Compound & Space group & System & Method & Theoretical E_g [eV] \\
\hline
Cd2Bi & P63/mmc & at 1.5 GPa & PBE+SOC & 0.00 \\